Computed values

## amorphous InGaZnO4 (a-InGaZnO4), In atom (neighbours O at 2.12, 2.15, 2.17, 2.17 and 2.31 Å; nearest metal Zn at 3.09 Å; 4.99 Å from the defect) at an O vacancy (charge +1; the missing O was bonded to 2 In and 1 Ga; nearest metals Ga at 1.9 Å, In at 2.1 Å, In at 3.0 Å, Ga at 3.7 Å and Ga at 3.7 Å)
HSE06 on r2SCAN geometries results
remark: not checked against measurements; a learned potential made the glass; it may ionize in a larger cell; this method's Ga and In couplings were 30 to 70% too small in two measured radicals; the isotropic part lacks core polarization; this form is never the stable one in HSE06
¹¹⁵In isotropic hyperfine coupling constant: 190 MHz
¹¹⁵In HFCC (smallest-magnitude principal component): 188 MHz
second-strongest principal hyperfine coupling to the indium-115 nucleus: 188 MHz
largest-magnitude principal value of the ¹¹⁵In hyperfine tensor: 195 MHz